First-principles data

Calculations on tetragonal PdCoZr4(312) in #97 with DFT (r2SCAN) yield a surface energy per unit area of 1.8 J m-2.
Measurements on SiC (P63mc) find a band gap of 3.26 eV (4H, 300 K). With GW (G₀W₀@r2SCAN), we obtain for 4H-SiC (start: r²SCAN) a computed band gap of 3.5 eV.
Calculations on stannite Cu2ZnSiTe4 in I-42m (temperature: 300, doping: 20) with DFT (r2SCAN) yield a computed band gap with SOC (negative for band overlap) of 0.35 eV.
With DFT (r2SCAN), we obtain for triclinic Ti6Sc30N37 in #1 (nonmagnetic calculation) a density ρ of 4.44 g/cm³, an E_coh per atom of 6.52 eV per atom and a density of states at the Fermi level of 0.11 per eV per atom.
Calculations on monoclinic MnNi3Mg3O8(20-1) in #12 with r2SCAN+U yield a surface energy per unit area of 1.2 J m-2.
With r2SCAN0, we obtain for Sr7CuZr8(BO3)16 in P1 an E_form of -3.1 eV per atom.
Calculations on a neutral nitrogen-site vacancy in hexagonal SnZr2N in #194 (nitrogen chemical potential at its upper limit) with DFT (r2SCAN) yield a ΔE_f of 3.8 eV.
Calculations on oxygen in an interstitial position in AlMo2C MAX phase in #194 with DFT (r2SCAN) yield an interstitial oxygen binding energy of 3.33 eV, an effective volume of one added oxygen atom of 4.9 Å³ and a net spin moment change of the simulation cell after inserting one oxygen atom of 0.00 Bohr magnetons.
Calculations on tetragonal ordered Hf0.5Ti0.5O2 in #113 with DFT (r2SCAN) yield a volume of 11 Å³/atom.
With r2SCAN, against HSE06's band edges, we obtain for a tungsten-on-zirconium substitution in monoclinic ZrO2 a donor depth below E_c of 1.74 eV, a defect acceptor level above the valence band edge of 4.91 eV and a distance of the deepest charge transition level from the closer band edge of 2.26 eV.
With DFT (r2SCAN), we obtain for orthorhombic Pt2Ta(100) in #63 a surface energy per unit area of 2.4 J m-2.
With the study of a defect (r2SCAN+rVV10, against HSE06's band edges), we obtain for O vacancy in Ba2HfO4 in I4/mmm a defect formation energy (DFE) with E_F at the center of the band gap, under defect-favoring growth conditions of -1.01 eV.